BaCuSO (Pmmm)
functional: HSE12s
volume per atom: 20.1 Å^3/atom

ScTiNi₂ intermetallic (P4/mmm), substitutional Pt impurity at the Ni site, 25% Pt-doped
functional: r²SCAN
density of states within about 0.4 eV of the Fermi energy: 0.821 states/eV per atom

Ag₈PdZnAl₂ intermetallic (Cm), closely spaced impurity pair
functional: SCAN+rVV10
density of states within about 0.4 eV of the Fermi energy: 0.294 states/eV per atom

Li4BaBi2 (R-3m)
functional: r²SCAN+D3(BJ)
harmonic mean of the directional hole effective masses: 0.257 mₑ

AgCu₂Al₂ intermetallic (P4/mbm), (100) surface, thickness t = 3.6 Å
functional: GGA-PBEsol
work function Φ: 4.15 eV

Mg₅Pt₃ intermetallic (I4/mcm), (101) surface, thickness t = 7.0 Å
functional: HSE
remark: doubtful
density of states within about 0.2 eV of the Fermi energy: 0.317 states/eV per atom

HfSn₂S₂Se₄ (C2/m)
functional: rVV10
lowest zone-center optical phonon frequency (negative if imaginary): 30.99 cm⁻¹

KVF₂Cl₂ (P4/mmm)
functional: GGA-PBEsol
unit cell dimension a: 3.843 Å
c lattice constant: 8.023 Å
density ρ: 2.788 g/cm3
mean nearest-neighbour distance: 2.278 Å
avg. distance from F to its 2 NNs: 1.922 Å

hafnium titanium telluride (Hf₂TiTe₆) (R3̄)
functional: PET-OMAD-S (machine-learned potential)
remark: doubtful: it includes the strain energy of another functional's geometry
formation enthalpy: -0.77 eV per atom

LaPd₂ZnHg intermetallic (F222)
functional: r²SCAN
density ρ: 9.824 g/cm3
mean nearest-neighbour distance: 2.784 Å
avg. distance from Zn to its 8 NNs: 2.807 Å
avg. distance from Hg to its 8 NNs: 2.807 Å

cesium vanadium fluoride (Cs₂VF₄) (I4/mmm), (001) surface, thickness t = 21.9 Å
functional: vdW-DF2
remark: not the ground state; doubtful: it includes the strain energy of another functional's geometry
surface formation energy: 0.17 J m-2

In₈AlGaP₆Sb₄ (C2)
functional: GGA-PBEsol
remark: doubtful: it relaxed to a cell whose proportions differ from the given one's by over 8%
In₄GaP₃Sb₂–In₄AlP₃Sb₂ mixing energy (Imm2 endmembers as reference): 0.368 meV atom⁻¹

Ta₂Ti intermetallic (P6₃/mmc)
functional: LAK
remark: doubtful: it includes the strain energy of another functional's geometry
enthalpy of mixing ΔH_mix with respect to pure P6/mmm titanium and P6/mmm tantalum: 12.14 meV atom⁻¹

Sc4Ge2Sb (I-42d), Bi substituting for Sb, 1 in 4
functional: GGA-PBEsol
density of states within about 0.4 eV of the Fermi energy: 0.740 states/eV per atom

TiNb₂Mo₄Al intermetallic (R3̄m), (101̄0) surface, thickness t = 3.9 Å
functional: GGA-PBEsol
work function Φ: 3.96 eV

Fe₂Co₃Pt₃ intermetallic (Pmmm)
functional: GGA-PBEsol
density of states within about 0.4 eV of the Fermi energy: 0.978 states/eV per atom
spin polarisation near the Fermi level: -32.98 %
largest on-site spin moment: 2.893 μ_B

K3BP2 (C2/c), (110) surface, 6.2 Å film
functional: HSE
computed band gap: 1.83 eV

NbMoSe3Te (Pmn21), sheet, 1 layer
functional: r²SCAN+D3(BJ)
formation enthalpy: -0.62 eV per atom

molybdenum vanadium selenide (Mo₂VSe₆) (Cm), two-dimensional structure, N = 2 layers
functional: r²SCAN+rVV10
magnetic moment: 0.10 Bohr magnetons per atom

D022 VPd3 (I4/mmm)
functional: GGA-PBEsol
density of states within about 0.4 eV of the Fermi energy: 0.896 states/eV per atom
spin polarisation near the Fermi level: 14.51 %
largest on-site spin moment: 0.337 μ_B

Pd₃Au₃Cu₂ intermetallic (Immm)
functional: HSE12
computed band gap: 0.00 eV

barium magnesium gold silicide (Ba₂MgAu₄Si₃) (P4̄m2), substitutional As impurity at the Si site (4-fold site), sublattice concentration 1/12
functional: GGA-PBEsol
density of states within about 0.4 eV of the Fermi energy: 0.427 states/eV per atom

MgLa2Al (Fm-3m), (110) surface, 13.5 Å film
functional: r²SCAN+SOC
work function Φ: 3.30 eV

strontium lanthanum hafnium oxide (SrLa₂HfO₆) (R3), substitutional N impurity at the O site (next to 1 Hf, 2 La and 1 Sr), sublattice concentration 1/18
functional: GGA-PBEsol
energy of substitution: 5.51 eV